Simulation summary

Compound & Space group & Case & measured & Method & Remark & Result \\
\hline
CoO2 & - & sheet & - & HSE06 & - & magnetization M 0.33 Bohr magnetons per atom \\
chalcopyrite MgGeAs2 & - & - & - & r2SCAN & - & electron band mass 0.10 m₀ \\
monoclinic Zn2TeS & Cm & - & ZnS0.5Te0.5 (alloy): band gap = 2.36 eV & BLYP & - & theoretical energy gap 0.89 eV \\
C & - & two-dimensional crystal, two layers, parallel, C over a hollow & - & HSE06 & doubtful: it includes the strain energy of another functional's geometry & interlayer binding energy of the bilayer -0.030 J/m² \\